r2SCAN gives In2AlAs2Sb in I-4m2, #119 (6 GPa) a lattice parameter a of 4.207 Å, a lattice constant c of 17.71 Å, a D_calc of 5.597 g/cm^3, a mean nearest-neighbor separation of 2.530 Å, a shortest center-to-vertex distance in the As coordination polyhedron of 2.436 Å and a d_max from As to its first coordination shell of 2.583 Å.

PBEsol gives In2Au4SbBi in Fmmm, #69 a lattice parameter a of 8.037 Å, a b-axis length of 8.059 Å, a lattice constant c of 11.41 Å, a D_calc of 12.11 g/cm^3 and a mean nearest-neighbor separation of 2.825 Å.

PBEsol gives B1 scandium monosulphide a lattice parameter a of 5.152 Å, a D_calc of 3.741 g/cm^3, a mean nearest-neighbor separation of 2.576 Å and an average distance from Sc to its 6 nearest neighbors of 2.576 Å. Experiment gives it a = 5.19 Å (NaCl type, 298 K) and a density of 3.66 g/cm³ (NaCl type, 298 K).

HSE06 gives ordered Cd0.4Zn0.6S0.2Se0.8 in R3m, #160 ((11-20)-plane biaxial strain: -3%) a lattice parameter a of 4.050 Å, a lattice constant c of 49.12 Å, a D_calc of 5.340 g/cm^3, a mean nearest-neighbor separation of 2.433 Å, a shortest center-to-vertex distance in the S coordination polyhedron of 2.312 Å and a d_max from S to its first coordination shell of 2.513 Å.

r2SCAN gives ordered Mg0.25Cd0.75Se0.25Te0.75 in Pmm2, #25 a lattice parameter a of 4.550 Å, a b-axis length of 4.558 Å, a lattice constant c of 12.73 Å, a D_calc of 5.179 g/cm^3, a mean nearest-neighbor separation of 2.753 Å and a shortest center-to-vertex distance in the Cd coordination polyhedron of 2.702 Å.

r2SCAN predicts that zinc aluminum selenide (ZnAl2Se4) in P-42m, #111 has a lattice parameter a of 5.450 Å, a lattice constant c of 5.639 Å, a D_calc of 4.316 g/cm^3, a mean nearest-neighbor separation of 2.417 Å and an average distance from Se to its 3 nearest neighbors of 2.427 Å. In experiments on ZnAl2Se4 (I-4), the density is 4.37 g/cm³ (direct experimental density, not x-ray).

r2SCAN+D3(BJ) predicts that VF2Cl2 in P2/c (at 6 GPa) has a lattice parameter a of 4.571 Å, a lattice constant c of 4.698 Å, a D_calc of 3.454 g/cm^3, a mean nearest-neighbor separation of 1.966 Å and a volume strain εV of -20.46 %.

r2SCAN+D3(BJ) gives ordered Ge0.5Sn0.5S1.5Te0.5 in P3m1, #156 ((0001)-plane biaxial strain: -1.5%) a lattice parameter a of 3.564 Å, a lattice constant c of 12.34 Å, a D_calc of 5.077 g/cm^3, a mean nearest-neighbor separation of 2.560 Å, a shortest center-to-vertex distance in the Sn coordination polyhedron of 2.540 Å and a d_max from Sn to its first coordination shell of 2.540 Å.

r2SCAN predicts that Nb4Rh4Sn3Sb in P-43m, #215 ((111)-plane biaxial strain: -1%) has a lattice parameter a of 6.148 Å, a D_calc of 9.014 g/cm^3, a mean nearest-neighbor separation of 2.648 Å, a shortest center-to-vertex distance in the Sn coordination polyhedron of 2.667 Å, a d_max from Sn to its first coordination shell of 2.681 Å and a perpendicular strain ε⊥ along the (111) normal of 0.995 %.

r2SCAN gives Ir3Ga2Al in P4/mmm, #123 a lattice parameter a of 3.014 Å, a lattice constant c of 9.051 Å, a D_calc of 15.01 g/cm^3, a mean nearest-neighbor separation of 2.608 Å, a shortest center-to-vertex distance in the Ir coordination polyhedron of 2.599 Å and a d_max from Ir to its first coordination shell of 2.617 Å.

PBEsol gives ordered KNa0.5Li0.5S in P-4m2, #115 a lattice parameter a of 4.420 Å, a lattice constant c of 7.148 Å, a D_calc of 2.049 g/cm^3 and a mean nearest-neighbor separation of 2.834 Å.

r2SCAN predicts that Mo3Ru5 in P-6m2, #187 has a lattice parameter a of 2.741 Å, a lattice constant c of 17.54 Å, a D_calc of 11.54 g/cm^3 and a mean nearest-neighbor separation of 2.693 Å.

r2SCAN predicts that MnRuP4 in P2/m has a lattice parameter a of 5.079 Å, a b-axis length of 2.826 Å, a lattice constant c of 5.854 Å, a D_calc of 5.531 g/cm^3, a mean nearest-neighbor separation of 2.277 Å and a lattice angle β of the conventional cell of 90.45 °.

r2SCAN predicts that Rh2PdZn3 in P4/mmm, #123 has a lattice parameter a of 3.002 Å, a lattice constant c of 8.976 Å, a D_calc of 10.44 g/cm^3 and a mean nearest-neighbor separation of 2.582 Å.

r2SCAN predicts that ScHfNi2 in Cmmm, #65 has a lattice parameter a of 6.300 Å, a b-axis length of 6.347 Å, a lattice constant c of 3.137 Å, a D_calc of 9.023 g/cm^3, a mean nearest-neighbor separation of 2.731 Å and an average distance from Hf to its 14 nearest neighbors of 2.912 Å.

HSE06 predicts that AgCuIn2Te4 in I-4, #82 (3 GPa) has a lattice parameter a of 6.246 Å, a lattice constant c of 12.49 Å, a D_calc of 6.211 g/cm^3, a mean nearest-neighbor separation of 2.633 Å, a shortest center-to-vertex distance in the Te coordination polyhedron of 2.559 Å and a d_max from Te to its first coordination shell of 2.775 Å.